compound  case  theory  remark  result
polar orthorhombic HfO₂ (space group 29) with cation-site Sc at 6.25% and compensating O vacancies on 1.56% of the O sublattice  (111) thin film, in-plane biaxial strain +2%, one Hf₃₀Sc₂O₆₃ quasirandom supercell, homogeneous ferroelectric switching with the path passing through the tetragonal polymorph  PBEsol  not checked against measurements  polarization reversal barrier 50.5 meV per formula unit; E_reversed − E_initial (dopants fixed in place) 7.7 meV per formula unit; c-axis spontaneous polarization, half the polarization change on switching 45.8 μC/cm²
wz-Zn₀.₆₇Mg₀.₃₃O with a cation-site Sr concentration of 4.17%  zero stress, single Zn₃₀Mg₁₆Sr₂O₄₈ SQS, lowest-energy unconstrained switching path found, 48 f.u. reversed  HSE06 on r²SCAN+rVV10 geometries  not checked against measurements  polarization reversal barrier 47.2 meV per formula unit
wurtzite GaN with Zn on 12.5% of the cation sites and W on 4.17% of the cation sites  stress-free, one quasi-random Ga40Zn6W2N48 cell, uniform polarization reversal through the layered hexagonal structure  PBEsol  not checked against measurements  polarization reversal barrier 348.8 meV per formula unit; E_reversed − E_initial (dopants fixed in place) 4.3 meV per formula unit; c-axis spontaneous polarization, half the polarization change on switching 131.5 μC/cm²
wz-AlN:Zn,Zr with 8.33% Zn and 8.33% Zr as percentages of all cation sites  (0001) thin film, in-plane biaxial strain -2%, one Al₄₀Zn₄Zr₄N₄₈ quasirandom supercell, homogeneous ferroelectric switching along the path through the planar h-BN-like configuration  r2SCAN  not checked against measurements  polarization reversal barrier 504.8 meV per formula unit; E_reversed − E_initial (dopants fixed in place) 4.0 meV per formula unit; c-axis spontaneous polarization, half the polarization change on switching 135.5 μC/cm²
wurtzite GaN with Mg on 12.5% of the cation sites and W on 4.17% of the cation sites  stress-free, one quasi-random Ga40Mg6W2N48 cell, lowest unconstrained path found for polarization reversal in 48 formula units  PBEsol  not checked against measurements  polarization reversal barrier 95.1 meV per formula unit
wz-ZnO:Li,Ga with 16.7% Li and 16.7% Ga as percentages of all cation sites  zero stress, single Zn₃₂Li₈Ga₈O₄₈ SQS, lowest-energy unconstrained switching path found, 48 f.u. reversed  LDA  not checked against measurements  polarization reversal barrier 54.3 meV per formula unit
polar orthorhombic ZrO₂ (space group 29) with cation-site Ga at 6.25% and compensating O vacancies on 1.56% of the O sublattice  (001) epitaxial film, biaxial strain of 0%, alloy modelled by one Zr₃₀Ga₂O₆₃ SQS, spatially uniform switching by oxygen transit through the metal planes, via Pbcm  HSE06 on r²SCAN+rVV10 geometries  not checked against measurements  polarization reversal barrier 163.0 meV per formula unit
Zn₀.₆₇Mg₀.₃₃O (wurtzite), Hf content 4.17% of cation sites, compensating cation vacancies 4.17% of cation sites  zero stress, single Zn₂₈Mg₁₆Hf₂O₄₈ SQS, lowest-energy unconstrained switching path found, 48 f.u. reversed  PBEsol  not checked against measurements  polarization reversal barrier 18.7 meV per formula unit